First-principles data

compound & space group & system & functional & remark & result \\
\hline
cubic Nb₃Al & Pm-3n, cubic & free-standing wire, 0.77 nm across and running along [111],, 24 atoms per repeat, as Al6Nb18 & RPBE on rescaled r²SCAN geometries & not checked against measurements & energy per atom relative to the bulk crystal at 0 K 1.141 eV atom⁻¹; effective surface energy γ_eff at 0 K (excess energy per nominal area) 1.98 J m⁻² \\
the reaction HCOOH* → CHOH* + O* on Ru(10-15) precovered with 1.2 dmbd per nm² & - & 1.69 nm² cell, dmbd: 2,3-dimethylbutadiene & RPBE//rev-vdW-DF2 & any barrier to entering the layer is left out & transition-state energy relative to the gas-phase reactant 0.26 eV \\
GaAs & - & (Sn_Ga + Vac_Ga) complex, in its lowest form at each charge & DD-r²SCAN & - & (2-/1-) thermodynamic transition level above the valence band edge 0.51 eV; pressure coefficient of ε(-1/-2) − EV -5 meV/GPa; pressure coefficient of the depth of the (-1/-2) charge transition level below the conduction band edge 119 meV/GPa \\
amorphous In-Ga mixed oxide with a molar In-to-Ga ratio of 2:1 & - & Ga atom (bonded to 5 O; 1.98 Å from the defect) at an O vacancy (charge +2; the missing O was bonded to 2 In and 1 Ga; nearest metals Ga at 2.0 Å, In at 2.2 Å, In at 2.6 Å, In at 3.0 Å and Ga at 3.4 Å) & HSE06 on r²SCAN geometries & such values missed their lab check; a learned potential made the glass & ⁷¹Ga QCC (C_Q) -22.4 MHz \\
bixbyite Sc₂O₃ & - & Al_Sc center, on the Sc site with 6 O neighbours at a mean 2.12 Å, net spin 0 μB at charge 0 and 1 μB at charge -1 & HISS & from an extrapolated curve; such values missed their lab check & ΔE_rel at q = -1, initial geometry q = 0 1.33 eV; Huang–Rhys S of the final charge state -1 after a vertical transition at the geometry of charge state 0 27 \\
Ga7AlAs8 & F-43m & Be on Ga's site, an ordered alloy, on the 4a site with 4 As neighbours at a mean 2.46 Å & HSE06 + a hydrogenic model with r²SCAN's band mass & spin-orbit coupling matters here, and is left out; not checked against measurements & (1-/0) thermodynamic transition level above the valence band edge 0.04 eV; (1-/0) thermodynamic transition level below the conduction band edge 1.45 eV \\
4H-SiC & - & (F_C + Sc_Si) complex, 4H polytype, charge -1, spin 1/2, on the hexagonal site of Si and the quasi-cubic site of C, about Cs symmetry, nucleus: C with 4 Si at 1.88 to 1.94 Å, 3.46 Å from the atom with the most spin, mean of 2 alike & HSE06 & - & carbon-13 contact hyperfine coupling 41.7 MHz; axial component b of the carbon-13 hyperfine tensor (A∥ = a + 2b) 3.49 MHz; N↑ − N↓ in the atom's Voronoi cell 0.047 electrons; l = 0 projected spin population in the atom's PAW sphere 0.006 electrons; l = 1 component of the spin population in the atom's PAW sphere 0.017 electrons \\
HfSiO4 & I41/amd & Ti on Hf's site next to interstitial H, charge 0, spin 1/2, about C1 symmetry, nucleus: O with 1 H at 0.98 Å, 1 Si at 1.69 Å, 1 Ti at 2.28 Å and 1 Hf at 2.44 Å, 2.28 Å from the atom with the most spin & DD-PBE0 on HSE06 geometries & - & isotropic ¹⁷O HFCC 2.96 MHz; axial component of the ¹⁷O hyperfine tensor, (A∥ − A_iso)/2 -0.58 MHz; ¹⁷O quadrupole coupling constant -6.01 MHz; N↑ − N↓ in the atom's Voronoi cell 0.006 electrons \\
OH-terminated MgO(111) (initial bridging hydroxyl density 13.1 nm⁻²) with 9.8 OH/nm² exchanged for F & - & reaction OH(surface) + 1/2 F2(g) → F(surface) + 1/2 O2(g) + 1/2 H2(g), 0.92 nm² cell & r²SCAN+rVV10 & not checked against measurements & ΔEr averaged over coverage from 0 to this value -1.09 eV \\
Ge(100)-(2×1), with one Cl on each dimer atom & - & N atom (in C8H24HfN4; bonded to 2 C and Hf, and to Ge of the surface) of reacted Hf(NMe2)4 (turned into C8H24ClHfN4 (with Cl from the slab, on Ge)), coverage 0.78 per nm² & r²SCAN ΔSCF on r²SCAN+rVV10 geometries & not checked against measurements; other products may be lower & N 1s core-level shift with respect to N bound to 2 C and Hf in gas-phase Hf(NMe2)4 1.39 eV; nitrogen 1s chemical shift (initial-state part, relative to nitrogen bonded to 2 C and Hf in TDMAH vapour) 3.38 eV; N 1s final-state shift referenced to N bonded to 2 C and Hf in gaseous TDMAHf -1.99 eV \\
gaseous V(NtBu)F3⁺ & - & doublet, cation of: (tert-butylimido)trifluorovanadium & ωB97X-D3(BJ) & the ion is at best metastable & zero-point vibrational energy 3.591 eV \\
hydrogen-terminated GaN(000-1) surface & - & reaction GeH4(g) + H* → GeH3* + H2(g) (exchange with a surface group; the molecule's Ge atom gives one of its own H atoms to the leaving group, and takes the surface's) at a surface N atom, H on three top atoms in four, 1.05 nm² cell & ωB97M-V//r²SCAN+rVV10 & not checked against measurements & E_ads of the unreacted molecule (negative = bound) -0.37 eV; E_rxn (separated products vs. separated reactants) 0.05 eV; E_rxn with the gaseous product still adsorbed, relative to the separated reactants 0.02 eV; product desorption energy 0.03 eV \\
amorphous In-Zn mixed oxide with a molar In-to-Zn ratio of 2:1 & - & O atom (bonded to 2 In and 1 Zn; 3.24 Å from the defect) at an O vacancy (charge 0; the missing O was bonded to 4 In; nearest metals In at 1.7 Å, In at 2.4 Å, In at 2.5 Å, In at 2.8 Å and Zn at 3.7 Å) & LAK on r²SCAN geometries & such values missed their lab check; a learned potential made the glass; includes a lasting rearrangement of the glass & ¹⁷O quadrupole coupling C_Q (eQV_zz/h) 4.15 MHz \\
gas-phase dissociation ZrH(iPr)3 → Zr(iPr)3 + H & - & - & ωB97M-V//ωB97X-D3(BJ) & not checked against measurements & bond cleavage energy at 0 K 3.30 eV \\
gas-phase dissociative ionization e⁻ + TiPh(OMe)3 → Ti(OMe)3 + Ph⁺ + 2 e⁻ & - & - & ωB97M-V//ωB97X-D3(BJ) & not checked against measurements & thermochemical threshold Eth(0 K) 10.85 eV \\
α-Al2O3 & R-3c & C on O's site next to Y on Al's site, charge +3, spin 1/2, about C1 symmetry, nucleus: Al with 5 O at 1.83 to 1.99 Å and 1 C at 2.19 Å, 2.19 Å from the atom with the most spin & HSE06 & - & ²⁷Al quadrupolar coupling constant 5.48 MHz; asymmetry parameter η 0.12; N↑ − N↓ in the atom's Voronoi cell 0.022 electrons; l = 0 projected spin population in the atom's PAW sphere 0.001 electrons; l = 1 component of the spin population in the atom's PAW sphere 0.007 electrons; Nd↑ − Nd↓ in the atom's PAW sphere 0.007 electrons \\